First-principles data

According to r2SCAN+rVV10, CsDyMgCl6 (space group P312) has an electron density-of-states effective mass of 4.2 m₀, an effective DOS N_c (T = 300 K) of 2.2e+20 cm⁻³, a splitting between the lowest and second-lowest conduction bands of 0.15 eV, a hole mass of 5.2 m₀, a valence-band density-of-states effective mass of 12 m₀ and a N_v at 300 K of 1e+21 cm⁻³. According to r2SCAN+rVV10, CsCl-type cesium iodide (space group Pm3̄m, cubic) has an electron density-of-states effective mass of 0.96 m₀, an effective DOS N_c (T = 300 K) of 2.4e+19 cm⁻³, a splitting between the lowest and second-lowest conduction bands of 0.00 eV, a hole mass of 1.2 m₀, a valence-band density-of-states effective mass of 3.7 m₀ and a N_v at 300 K of 1.8e+20 cm⁻³. At the DFT-r2SCAN level, HgSc(CO3)2 (space group P-1) shows an electron density-of-states effective mass of 10 m₀, an effective DOS N_c (T = 300 K) of 8.5e+20 cm⁻³, a splitting between the lowest and second-lowest conduction bands of 1.07 eV, a hole mass of 3.8 m₀, a valence-band density-of-states effective mass of 4.6 m₀ and a N_v at 300 K of 2.5e+20 cm⁻³. According to DFT-r2SCAN, NaLiSc2F8 (space group Cmmm) has an electron density-of-states effective mass of 5.9 m₀, an effective DOS N_c (T = 300 K) of 3.6e+20 cm⁻³, a splitting between the lowest and second-lowest conduction bands of 0.41 eV, a hole mass of 5.8 m₀, a valence-band density-of-states effective mass of 5.8 m₀ and a N_v at 300 K of 3.5e+20 cm⁻³. At the DFT-r2SCAN level, PdGeTeO₆ (space group P3̄1c, trigonal) shows an electron density-of-states effective mass of 7.5 m₀, an effective DOS N_c (T = 300 K) of 5.2e+20 cm⁻³, an energy separation to the next conduction band of the same spin of 0.15 eV, a hole mass of 7.1 m₀, a valence-band density-of-states effective mass of 19 m₀ and a N_v at 300 K of 2e+21 cm⁻³. At the DFT-r2SCAN level, LaGaO3 (space group Imma) shows an electron density-of-states effective mass of 0.44 m₀, an effective DOS N_c (T = 300 K) of 7.4e+18 cm⁻³, a splitting between the lowest and second-lowest conduction bands of 0.47 eV, a hole mass of 1.7 m₀, a valence-band density-of-states effective mass of 4.2 m₀ and a N_v at 300 K of 2.2e+20 cm⁻³. At the DFT-r2SCAN level, CeTa₄O₁₂ (space group I4/mmm, tetragonal) shows an electron density-of-states effective mass of 7.2 m₀, an effective DOS N_c (T = 300 K) of 4.9e+20 cm⁻³, a splitting between the lowest and second-lowest conduction bands of 0.00 eV, a hole mass of 3.9 m₀, a valence-band density-of-states effective mass of 4.8 m₀ and a N_v at 300 K of 2.7e+20 cm⁻³. At the r2SCAN+rVV10 level, Cs2EuSnCl6 (space group Fm-3m) shows an electron density-of-states effective mass of 0.92 m₀, an effective DOS N_c (T = 300 K) of 2.2e+19 cm⁻³, an energy separation to the next conduction band of the same spin of 0.31 eV, an energy separation to the opposite-spin conduction band minimum of 0.20 eV, a hole mass of 28 m₀ and a valence-band density-of-states effective mass of 23 m₀.